DFT results

We ran r2SCAN on a neutral vacancy on the Zn sublattice in Mg2Co2AgZn5 (P4/mbm, no. 127) (Zn-rich growth conditions, 2c site at fractional coordinates (0, 0.5, 0.5)) (remark: ends as Co on Zn's site beside a vacancy of Co) and found that its unrelaxed defect formation energy is 1.44 eV and its variation of the total magnetic moment is 1.3 Bohr magnetons. We ran r2SCAN on a neutral vacancy on the Ni sublattice in Y2Ni3Si5 (Ibam, no. 72) (Wyckoff position 4a at (0, 0, 0.25), Ni-rich limit) and found that its unrelaxed defect formation energy is 2.16 eV and its variation of the total magnetic moment is 0.0 Bohr magnetons. We ran r2SCAN on a neutral Ti vacancy in Ti2AlN (R3m) (site 3a at 0 0 0.22, Ti-rich) and found that its unrelaxed defect formation energy is 3.90 eV and its variation of the total magnetic moment is 0.0 Bohr magnetons. We ran r2SCAN on a neutral Be vacancy in Zn4BeS5 (I-4m2) (Be-rich) and found that its unrelaxed defect formation energy is 4.94 eV. We ran r2SCAN on a neutral vacancy on the Zn sublattice in Nb3Zn3N (Fd-3m, no. 227) (Zn-rich growth conditions, 16c site at fractional coordinates (0, 0, 0)) and found that its unrelaxed defect formation energy is 2.37 eV and its variation of the total magnetic moment is 0.0 Bohr magnetons. When a neutral Si vacancy in Hg2SnSiAs4 (I-4) (Si-rich) is calculated with r2SCAN+rVV10, the unrelaxed defect formation energy is 3.44 eV and the variation of the total magnetic moment is 0.0 Bohr magnetons. We ran r2SCAN on a neutral vacancy on the O sublattice in SrSi2O5 (Cmce, no. 64) (8f site at (0, 0.01, 0.76), O-rich conditions) and found that its unrelaxed defect formation energy is 6.10 eV and its variation of the total magnetic moment is 0.0 Bohr magnetons. We ran r2SCAN on a neutral vacancy on the Os sublattice in orthorhombic perovskite NaOsO3 (Os-rich growth conditions) and found that its unrelaxed defect formation energy is 6.92 eV and its variation of the total magnetic moment is 2 Bohr magnetons. We ran r2SCAN on a neutral vacancy on the Pt sublattice in A15 Nb3Pt (Pm-3n, no. 223) (Pt-rich growth conditions) and found that its unrelaxed defect formation energy is 4.96 eV and its variation of the total magnetic moment is 0.0 Bohr magnetons. When a neutral vacancy on the Si sublattice in Ca2Ir2Si (C2/c, no. 15) (Si-rich growth conditions) is calculated with r2SCAN, the unrelaxed defect formation energy is 4.75 eV and the variation of the total magnetic moment is 0.0 Bohr magnetons. We ran r2SCAN on a neutral Pb vacancy in Li2CdPb (Fm-3m) (Pb-rich) and found that its unrelaxed defect formation energy is 1.10 eV. We ran r2SCAN+rVV10 on a neutral Sb vacancy in wurtzite AlSb (P63mc) (Sb-rich) and found that its unrelaxed defect formation energy is 4.30 eV.